First-principles data

Al3As2Sb [Imm2, No. 44] | rev-vdW-DF2 (remark: doubtful) | direction-averaged hole mass mh (harmonic mean) 0.210 m_e